Calculated properties

Q: What does r²SCAN give for an O atom (bonded to 3 Ga; to 1 In and 2 Ga without the defect; 3.96 Å from the defect) at an O vacancy (charge +2; the missing O was bonded to 3 Ga; nearest metals Ga at 2.1 Å, Ga at 2.4 Å, Ga at 3.0 Å, Ga at 3.1 Å and Ga at 3.6 Å) in amorphous InGaO_x (In/Ga = 1/5) (remark: not checked against measurements; a learned potential made the glass; includes a lasting rearrangement of the glass; without the cell's charged background, about 0.2 eV higher per unit of positive charge; with the core hole its sign may differ)?
A: The initial-state O 1s core-level shift (CLS) from the mean O binding energy in the defect-free film is 0.16 eV and the ΔEB(O 1s, initial state) with respect to the same site in the defect-free cell is 0.34 eV.

Task: estimate the r²SCAN result for an O atom (bonded to 2 In and 1 Zn; 3.79 Å from the defect) at interstitial H (charge -1; as a hydroxyl; nearest metals In at 2.4 Å, In at 2.5 Å, In at 2.6 Å, Zn at 2.6 Å and In at 2.9 Å) in amorphous InZnO_x (In/Zn = 2/1) (remark: not checked against measurements; a learned potential made the glass; the structure isn't a minimum in HSE06; it may ionize in a larger cell; metals trap two of the electrons, and in HSE06 such forms are almost never as stable as charge +1; includes a lasting rearrangement of the glass; without the cell's charged background, about 0.2 eV higher per unit of positive charge; with the core hole its sign may differ).
Answer: initial-state O 1s core-level shift (CLS) from the mean O binding energy in the defect-free film -0.53 eV and ΔEB(O 1s, initial state) with respect to the same site in the defect-free cell 0.16 eV

Task: estimate the r²SCAN result for an O atom (bonded to 1 In and 2 Ga; 3.52 Å from the defect) at an O vacancy holding one H (charge -1; as H on metal; the missing O was bonded to 1 In and 2 Ga; nearest metals In at 1.8 Å, Ga at 1.8 Å, Ga at 2.4 Å, Zn at 2.8 Å and In at 2.9 Å) in amorphous phase of In-Ga-Zn-O with 2:3:1 cation stoichiometry (remark: not checked against measurements; a learned potential made the glass; metals trap two of the electrons, and in HSE06 such forms are almost never as stable as charge +1; without the cell's charged background, about 0.2 eV higher per unit of positive charge; with the core hole its sign may differ).
Answer: initial-state O 1s core-level shift (CLS) from the mean O binding energy in the defect-free film 0.51 eV and ΔEB(O 1s, initial state) with respect to the same site in the defect-free cell -0.04 eV

Task: estimate the r²SCAN result for an O atom (bonded to 3 In and 1 Ga; 3.61 Å from the defect) at interstitial H (charge +1; as a hydroxyl; nearest metals Ga at 2.4 Å, In at 2.6 Å, Ga at 2.9 Å, In at 2.9 Å and In at 3.1 Å) in amorphous InGaO_x (In/Ga = 2/1) (remark: not checked against measurements; a learned potential made the glass; without the cell's charged background, about 0.2 eV higher per unit of positive charge; with the core hole its sign may differ).
Answer: initial-state O 1s core-level shift (CLS) from the mean O binding energy in the defect-free film 0.52 eV and ΔEB(O 1s, initial state) with respect to the same site in the defect-free cell 0.34 eV

Task: estimate the r²SCAN result for an O atom (bonded to 2 Ga and 1 Zn; 3.10 Å from the defect) at interstitial H (charge -1; as H on metal; nearest metals Ga at 1.6 Å, Zn at 2.2 Å, Zn at 2.8 Å, Ga at 2.9 Å and Ga at 3.0 Å) in amorphous GaZnO_x (Ga/Zn = 5/1) (remark: not checked against measurements; a learned potential made the glass; usually not the lowest form at this charge; without the cell's charged background, about 0.2 eV higher per unit of positive charge; with the core hole its sign may differ).
Answer: initial-state O 1s core-level shift (CLS) from the mean O binding energy in the defect-free film 0.08 eV and ΔEB(O 1s, initial state) with respect to the same site in the defect-free cell 0.11 eV

Task: estimate the r²SCAN result for an O atom (bonded to 2 Ga and 2 Zn; 3.54 Å from the defect) at an O vacancy with one H 3.0 Å away (charge -1; as H on metal; the missing O was bonded to 1 In, 1 Ga and 1 Zn; the metals nearest to the vacant site are Zn at 1.6 Å, In at 2.0 Å, Ga at 2.5 Å, Zn at 3.1 Å and Zn at 3.5 Å) in a-InGaZnO4 obtained at a quenching rate of 270 K ps⁻¹ (remark: not checked against measurements; a learned potential made the glass; it may ionize in a larger cell; metals trap two of the electrons, and in HSE06 such forms are almost never as stable as charge +1; includes a lasting rearrangement of the glass; without the cell's charged background, about 0.2 eV higher per unit of positive charge; with the core hole its sign may differ).
Answer: initial-state O 1s core-level shift (CLS) from the mean O binding energy in the defect-free film 0.35 eV and ΔEB(O 1s, initial state) with respect to the same site in the defect-free cell -0.04 eV

Q: What does r²SCAN give for an O atom (bonded to 3 In; 3.62 Å from the defect) at interstitial H (charge +1; as a hydroxyl; nearest metals In at 2.5 Å, In at 2.6 Å, Ga at 2.6 Å, Zn at 2.7 Å and In at 2.7 Å) in amorphous phase of In-Ga-Zn-O with 2:1:3 cation stoichiometry (remark: not checked against measurements; a learned potential made the glass; without the cell's charged background, about 0.2 eV higher per unit of positive charge; with the core hole its sign may differ)?
A: The initial-state O 1s core-level shift (CLS) from the mean O binding energy in the defect-free film is -0.29 eV and the ΔEB(O 1s, initial state) with respect to the same site in the defect-free cell is 0.11 eV.

Task: estimate the r²SCAN result for an O atom (bonded to 3 Ga; 3.43 Å from the defect) at an O vacancy holding one H (charge +1; as H on metal; the missing O was bonded to 3 Ga; nearest metals Ga at 1.6 Å, Ga at 2.8 Å, Ga at 2.9 Å, In at 3.1 Å and Ga at 3.5 Å) in amorphous InGaO_x (In/Ga = 1/2) (remark: not checked against measurements; a learned potential made the glass; without the cell's charged background, about 0.2 eV higher per unit of positive charge; with the core hole its sign may differ).
Answer: initial-state O 1s core-level shift (CLS) from the mean O binding energy in the defect-free film 0.67 eV and ΔEB(O 1s, initial state) with respect to the same site in the defect-free cell 0.28 eV

Q: What does r²SCAN give for an O atom (bonded to 2 Ga and 1 Zn; 3.16 Å from the defect) at interstitial H (charge +1; as a hydroxyl; nearest metals Ga at 2.4 Å, Zn at 2.4 Å, Ga at 2.7 Å, Ga at 2.7 Å and Zn at 2.9 Å) in amorphous GaZnO_x (Ga/Zn = 1/1) (remark: not checked against measurements; a learned potential made the glass; includes a lasting rearrangement of the glass; without the cell's charged background, about 0.2 eV higher per unit of positive charge; with the core hole its sign may differ)?
A: The initial-state O 1s core-level shift (CLS) from the mean O binding energy in the defect-free film is 0.25 eV and the ΔEB(O 1s, initial state) with respect to the same site in the defect-free cell is 0.07 eV.

Task: estimate the r²SCAN result for an O atom (bonded to 4 In; 2.92 Å from the defect) at an O vacancy with one H 3.3 Å away (charge -1; as H on metal; the missing O was bonded to 2 Ga and 1 Zn; the metals nearest to the vacant site are Ga at 1.6 Å, In at 2.0 Å, Ga at 2.2 Å, Zn at 3.3 Å and In at 3.7 Å) in amorphous phase of In-Ga-Zn-O with 10:1:1 cation stoichiometry (remark: not checked against measurements; a learned potential made the glass; it may ionize in a larger cell; metals trap two of the electrons, and in HSE06 such forms are almost never as stable as charge +1; includes a lasting rearrangement of the glass; without the cell's charged background, about 0.2 eV higher per unit of positive charge; with the core hole its sign may differ).
Answer: initial-state O 1s core-level shift (CLS) from the mean O binding energy in the defect-free film 0.26 eV and ΔEB(O 1s, initial state) with respect to the same site in the defect-free cell 0.03 eV

Q: What does r²SCAN give for an O atom (bonded to 2 Ga and 1 Zn; 2.66 Å from the defect) at an O vacancy (charge 0; the missing O was bonded to 2 Ga and 1 Zn; nearest metals Zn at 1.3 Å, Ga at 1.6 Å, Ga at 2.8 Å, Ga at 3.2 Å and Ga at 3.5 Å) in amorphous GaZnO_x (Ga/Zn = 2/1) (remark: not checked against measurements; a learned potential made the glass; includes a lasting rearrangement of the glass; with the core hole its sign may differ)?
A: The initial-state O 1s core-level shift (CLS) from the mean O binding energy in the defect-free film is -0.28 eV and the ΔEB(O 1s, initial state) with respect to the same site in the defect-free cell is -0.12 eV.

Task: estimate the r²SCAN result for an O atom (bonded to 2 In and 2 Zn; 3.32 Å from the defect) at interstitial H (charge -1; as H on metal; nearest metals In at 1.8 Å, In at 1.9 Å, Zn at 3.0 Å, In at 3.2 Å and Ga at 3.2 Å) in amorphous In-Ga-Zn oxide (In:Ga:Zn = 3:2:1) (remark: not checked against measurements; a learned potential made the glass; usually not the lowest form at this charge; includes a lasting rearrangement of the glass; without the cell's charged background, about 0.2 eV higher per unit of positive charge; with the core hole its sign may differ).
Answer: initial-state O 1s core-level shift (CLS) from the mean O binding energy in the defect-free film -0.17 eV and ΔEB(O 1s, initial state) with respect to the same site in the defect-free cell -0.04 eV